First-principles data

When TaP in P-6m2 is calculated with SCAN, the electronic density of states near the Fermi level (within about 0.2 eV) is 0.142 states/eV per atom.
We ran PBE on Ge2SiC in Pmm2 and found that its electronic density of states near the Fermi level (within about 0.2 eV) is 0.229 states/eV per atom and its avg. Fermi velocity v_F is 9.129 10⁵ m/s.
We ran LDA on FePtNi in P3m1 (+3% biaxial strain in the (0001) plane) and found that its electronic density of states near the Fermi level (within about 0.2 eV) is 0.960 states/eV per atom, its avg. Fermi velocity v_F is 3.571 10⁵ m/s, its degree of spin polarisation around E_F is -59.46 %, its largest on-site spin moment is 2.814 μ_B, its E_strained − E_unstrained is 31.25 meV atom⁻¹ and its ⟨σ_∥⟩ (tension positive) is 12.60 GPa.
We ran LAK on corundum-type Ti2O3 in R-3c (remark: doubtful) and found that its electronic density of states near the Fermi level (within about 0.2 eV) is 0.332 states/eV per atom.
When Pt4Pd in C2/m (+1% biaxial strain in the (001) plane) is calculated with PBE, the electronic density of states near the Fermi level (within about 0.2 eV) is 1.810 states/eV per atom, the E_strained − E_unstrained is 2.291 meV atom⁻¹ and the ⟨σ_∥⟩ (tension positive) is 2.368 GPa.
When HfMoN2 in P-6m2 (-2% biaxial strain in the (0001) plane) is calculated with BLYP, the electronic density of states near the Fermi level (within about 0.2 eV) is 0.588 states/eV per atom.
When Sc3V3Tl2C2 in P-4m2 (+1% biaxial strain in the (110) plane, other dimensions held) is calculated with LDA, the electronic density of states near the Fermi level (within about 0.2 eV) is 0.627 states/eV per atom, the degree of spin polarisation around E_F is -1.77 % and the largest on-site spin moment is 1.225 μ_B.
We ran LDA on SrCaRu2O6 in I-42m (+2% uniaxial strain along [100], other dimensions held) and found that its electronic density of states near the Fermi level (within about 0.2 eV) is 0.819 states/eV per atom, its E_strained − E_unstrained is 2.887 meV atom⁻¹ and its σ_uniaxial (tensile > 0) is 4.727 GPa.
We ran PBE+D3(BJ) on TiSeTe in P-3m1 (-2% biaxial strain in the (0001) plane) and found that its electronic density of states near the Fermi level (within about 0.2 eV) is 0.582 states/eV per atom, its E_strained − E_unstrained is 5.891 meV atom⁻¹ and its ⟨σ_∥⟩ (tension positive) is -1.724 GPa.
We ran LDA on Ta2ZnGe in Pmmm and found that its electronic density of states near the Fermi level (within about 0.2 eV) is 0.484 states/eV per atom and its avg. Fermi velocity v_F is 5.040 10⁵ m/s.
We ran r2SCAN on ZrCuSiAs in P4/nmm (+1% biaxial strain in the (001) plane) and found that its electronic density of states near the Fermi level (within about 0.2 eV) is 0.157 states/eV per atom, its E_strained − E_unstrained is 2.394 meV atom⁻¹ and its ⟨σ_∥⟩ (tension positive) is 2.440 GPa.
When CsBiO3 in Pm-3m is calculated with PBEsol (remark: doubtful), the electronic density of states near the Fermi level (within about 0.2 eV) is 0.583 states/eV per atom.
When L12 TiPd3 in Pm-3m is calculated with optB88-vdW (remark: doubtful), the electronic density of states near the Fermi level (within about 0.2 eV) is 0.400 states/eV per atom.
When SnMoSe4 in P3m1 is calculated with rev-vdW-DF2 (remark: doubtful), the electronic density of states near the Fermi level (within about 0.2 eV) is 0.305 states/eV per atom.
When AuInS2 in P3m1 is calculated with PBE+D3(BJ), the electronic density of states near the Fermi level (within about 0.2 eV) is 0.181 states/eV per atom and the avg. Fermi velocity v_F is 3.905 10⁵ m/s.
When a two-dimensional (2D) nanosheet of ordered Hf0.5Zr0.5SeTe (+2% uniaxial strain along a shortest lattice vector) is calculated with PBE, the electronic density of states near the Fermi level (within about 0.2 eV) is 0.144 states/eV per atom, the E_strained − E_unstrained is 2.173 meV atom⁻¹ and the σ_2D (uniaxial, tensile positive) is 0.774 N/m.